Computed values

crystal & system & method & remark & result \\
\hline
Ir(CH$_{2}$CHCH$_{2}$)(CO)$_{3}$* fragmentation step giving Ir(CO)$_{3}$* + CH$_{2}$CHCH$_{2}$* on an Ir(211) slab & - & optB88-vdW//rev-vdW-DF2 & this method puts whole depositions too far uphill & surface reaction energy ΔE, each adsorbate in its own cell -2.44 eV \\
amorphous multicomponent oxide with In, Ga and Zn cations in a mole ratio of 5:1:3 & hydroxyl's O at interstitial H (charge +1) & LAK with a full core hole on r2SCAN geometries & such values missed their lab check; a learned potential made the glass; some sites aren't minima in HSE06; some sites include a lasting rearrangement of the glass & site-averaged O K-edge XANES centroid (16 sites, range 528–548 eV, broadening 1 eV, aligned to the experimental ZnO peak) 539.30 eV; normalized first moment of the O K-edge XAS over 528–548 eV (1 eV broadening, energy axis aligned to the experimental ZnO peak, lowest of 16 sites) 538.80 eV; normalized first moment of the O K-edge XAS over 528–548 eV (1 eV broadening, energy axis aligned to the experimental ZnO peak, highest of 16 sites) 539.75 eV; 1σ of the O K-edge XANES centroid (N = 16 sites) 0.27 eV; intensity-weighted mean energy of the O K-edge absorption from 528 to 548 eV, averaged over the 6 sites bonded to 2 indium and 1 zinc atoms, with 1 eV broadening and calibration to the measured peak of ZnO 539.15 eV; intensity-weighted mean energy of O K-edge absorption in the 528–548 eV range, averaged over the 5 sites where the absorber bonds to 3 In, with spectra broadened by 1 eV and calibrated to the measured peak of ZnO 539.41 eV \\
amorphous multicomponent oxide with In, Ga and Zn cations in a mole ratio of 2:1:1 & In atom (neighbours O at 2.13, 2.15, 2.16, 2.17, 2.21 and 2.56 Å; nearest metal Ga at 3.03 Å; 4.56 Å from the defect) at an O vacancy (charge +1; the missing O was bonded to 1 In, 1 Ga and 1 Zn; nearest metals Ga at 1.6 Å, In at 2.3 Å, Zn at 2.6 Å, Ga at 3.4 Å and Zn at 3.5 Å) & HSE06 on r2SCAN geometries & a learned potential made the glass; this form is never the stable one in HSE06 & s-orbital spin population in the atom's PAW sphere 0.002 electrons; p component of the local spin magnetization in the PAW sphere 0.000 electrons; d spin density integrated over the atom's PAW sphere 0.000 electrons \\
V–Pd pair (neutral atoms, isolated) & zero of energy at infinitely separated atoms, lowest electronic state obtained & scalar-relativistic MP2 & not checked against measurements & E$_{int}$ at R = 1.3 Å 22.69 eV; E$_{int}$ at R = 1.6 Å 2.294 eV \\
KTaO$_{3}$ crystallized in a perovskite lattice & (001) film at 0% biaxial strain, space group Pm-3m & PBEsol & not checked against measurements & E(strained) − E(stress-free) 0.0 meV per formula unit; average in-plane normal stress (positive in tension) 0.0 GPa \\
the gas-phase reaction GaH2(SH) → GaH + H2S & - & ωB97M(2)//PBE0-D3(BJ) & not checked against measurements & reaction enthalpy change, ΔH$_{rxn}$ (298 K) 158.8 kJ/mol \\
pristine am-InGaZnO$_{4}$ surface & C atom (bonded to 4 C) of intact adsorbed dicobalt hexacarbonyl tert-butylacetylene, coverage 0.86 × 10¹⁴ cm⁻² & r2SCAN on r2SCAN+rVV10 geometries & one small patch, and a learned potential made the glass & C Bader charge (ground state) 0.13 e; Q$_{Bader}$ of C (final state, incl. core-hole charge) -0.99 e; adsorbate's uptake of Bader electrons in response to core ionisation (overstates the charge transfer) 0.07 \\
t-phase ZrO$_{2}$ (space group P42/nmc) with 12.5 cation% Ce & epitaxially strained to the (111) plane of the polar phase at -2% biaxial strain, in its own lowest-energy orientation, single Zr$_{28}$Ce$_{4}$O$_{64}$ SQS & r2SCAN+rVV10 & this method missed its lab check & orientationally averaged static dielectric constant, clamped cell 44.5; static permittivity normal to the film at fixed strain, with its fourfold axis at about 55° to the film's normal 59.5; smallest eigenvalue of the static ε$_{r}$ tensor at zero strain change 20.4; intermediate principal component of the static permittivity tensor (clamped) 38.8; largest eigenvalue of the static dielectric tensor at fixed strain 74.2 \\
rutile TiO2 with 2 Sn for Ti in 8 formula units & one quasi-random cell, stress-free, space group P1, the ideal rutile cell's axes a ≤ b & LDA & the same calculation in PBEsol on the r2SCAN+rVV10 structure missed its lab check & electronic dielectric constant along a 6.42; ion-clamped dielectric constant along b 6.41; high-frequency relative permittivity parallel to the c axis 7.43 \\
monoclinic (P21/c) Hf0.5Zr0.5O2 with Er on 12.5% of the cation sites and compensating vacancies on 3.12% of the O sites & stress-free, one quasi-random Hf14Zr14Er4O62 cell & r2SCAN+rVV10 & - & effective coordination number (ECN) of O 3.4; mean bond distance of O to its bonded neighbours 2.140 Å \\
amorphous Ga2O3 & O atom (bonded to 3 Ga; to 4 Ga without the defect; 1.72 Å from the defect) at an O vacancy (charge +2; the missing O was bonded to 3 Ga; nearest metals Ga at 2.1 Å, Ga at 2.1 Å, Ga at 2.3 Å, Ga at 2.7 Å and Ga at 3.1 Å) & LAK on r2SCAN geometries & such values missed their lab check; a learned potential made the glass & ¹⁷O quadrupolar coupling constant C_Q 5.07 MHz \\
α-quartz SiO$_{2}$ & Ge-on-Si substitution neighboring an Al-on-Si substitution, charge 0, spin 1/2, about C1 symmetry, nucleus: Al with 4 O at 1.69 to 1.84 Å, part of the defect, 1.84 Å from the atom with the most spin & r2SCAN on HSE06 geometries & HSE06, which gave the structure, may spread the hole too far; the isotropic part lacks core polarization & ²⁷Al isotropic hyperfine coupling constant -26.4 MHz; axial hyperfine coupling constant b of ²⁷Al with A∥ = a + 2b 0.39 MHz \\